DFT results

Compound, Symmetry, Functional, Volume per atom [Å³ per atom]
rhombohedral titanium tantalum oxide (TiTaO4), R-3m, r²SCAN+rVV10, 9.9